Task: estimate the r²SCAN result for SrCaHf₂O₆ (P4mm).
Answer: CBM effective mass 0.61 m_0

Q: What does RPBE give for In₇GaP₆As₂ (Pm)?
A: The CBM effective mass is 0.06 m_0.

Task: estimate the GGA-PBE result for cubic BaCl₂ (Fm3̄m).
Answer: CBM effective mass 0.40 m_0

Task: estimate the r²SCAN result for Na₂H₈AsPO₁₀ (Pm) (pressurized to 9 GPa).
Answer: CBM effective mass 0.69 m_0

Task: estimate the GGA-PBEsol result for a sheet of TaNbSe2S2I4 (+3% uniaxial strain in its plane, at right angles to a shortest lattice vector).
Answer: CBM effective mass 1.03 m_0

Q: What does r²SCAN+rVV10 give for ZnIn₂S₄ (I4̄)?
A: The CBM effective mass is 0.21 m_0.

Q: What does GGA-PBEsol give for LiNbO3-type MgTiO₃?
A: The CBM effective mass is 1.78 m_0.

Task: estimate the r²SCAN result for BaSrHfZrO₆ (P2/m) (pressurized to 6 GPa).
Answer: CBM effective mass 0.52 m_0

Q: What does LDA give for Li₃P (P6/mmm)?
A: The CBM effective mass is 0.36 m_0.

Q: What does GGA-PBE give for TiGe₂O₆ (C2) ((010) plane strained biaxially by -3%)?
A: The CBM effective mass is 1.22 m_0.

Q: What does LDA give for Sc₃InN₄ (Cmmm) (-2% strain applied along the [001] axis)?
A: The CBM effective mass is 0.27 m_0.

Task: estimate the revPBE+D3(BJ) result for anti-CdCl2-type Cs₂O (R3̄m) ((0001) plane strained biaxially by -1.5%).
Answer: CBM effective mass 0.36 m_0

Task: estimate the GGA-PBE result for Pb₂MoO₅ (C2/m) (-2% strain applied along the [010] axis) (remark: doubtful).
Answer: CBM effective mass 1.14 m_0

Q: What does revPBE+D3 give for Ga2AsP (Cm) (+1% uniaxial strain along [001])?
A: The CBM effective mass is 0.12 m_0.

Q: What does GGA-PBE give for Zr3Ge3N8 (Imm2) (+2% uniaxial strain along [001], other dimensions held)?
A: The CBM effective mass is 0.26 m_0.

Task: estimate the GGA-PBE result for MgSnNb₂O₈ (Amm2).
Answer: CBM effective mass 1.18 m_0

Q: What does GGA-PBEsol give for ZrHf3O8 (C222)?
A: The CBM effective mass is 0.61 m_0.

Q: What does GFN1-xTB (tight binding) give for W₃MoS₈ (Imm2) (-1% strain applied along the [100] axis)?
A: The CBM effective mass is 0.89 m_0.

Q: What does r²SCAN give for Sc₂InAl₂N₅ (R3m) (ordering with R3m symmetry, 12% of pairs unlike)?
A: The CBM effective mass is 0.63 m_0.

Task: estimate the LDA result for TaNbO₅ (P2/m) (pressurized to 20 GPa).
Answer: CBM effective mass 0.94 m_0

Q: What does GLLB-SC give for cubic BaSnO₃ (Pm3̄m) (uniaxially strained by -1.5% along [001], zero transverse strain)?
A: The CBM effective mass is 0.22 m_0.
Experimentally, BaSnO3 (Pm-3m) has an electron mass of 0.4 m_e (film, 298 K, from thermopower versus carrier density, La-doped, thermopower modulation).

Task: estimate the GGA-PBEsol result for SiGe (R3m) ((112̄0) plane strained biaxially by +1%).
Answer: CBM effective mass 0.27 m_0

Q: What does GGA-PBEsol give for Zn2STe (P3m1)?
A: The CBM effective mass is 0.11 m_0.

Q: What does GGA-PBE give for SnSi₂O₆ (C2) ((001) plane strained biaxially by +1.6%)?
A: The CBM effective mass is 0.58 m_0.

Task: estimate the PBE+D3 result for SiO₂ (P6₃22) ((112̄0) plane strained biaxially by -0.75%).
Answer: CBM effective mass 0.56 m_0
When SiO2 (amorphous) is measured, the electron mass is 0.5 m_e (film, tunnelling effective mass, thermally grown thin oxide, Fowler-Nordheim tunnelling).

Q: What does GGA-PBEsol give for Na₃Ag₂F₅ (R3̄m)?
A: The CBM effective mass is 0.64 m_0.

Q: What does GGA-PBEsol give for Hf₂GeSiO₈ (Cmm2)?
A: The CBM effective mass is 0.63 m_0.

Task: estimate the LDA result for MgZnSi₂As₄ (I4̄).
Answer: CBM effective mass 0.09 m_0

Task: estimate the r²SCAN result for SnGeSi₂O₈ (P1) (+1.5% strain applied along the [001] axis).
Answer: CBM effective mass 0.70 m_0

Q: What does GGA-PBE give for wurtzite CdSe (P63mc) (at 2 GPa)?
A: The CBM effective mass is 0.06 m_0.
Measurements on CdSe (wurtzite, P63mc) at ambient pressure find an electron mass of 0.13 m_e (300 K).

Q: What does GGA-PBEsol give for ScAl₅N₆ (P3m1)?
A: The CBM effective mass is 0.97 m_0.

Q: What does revTPSS give for Zn₄Hg₂SeSTe₄ (C2)?
A: The CBM effective mass is 0.05 m_0.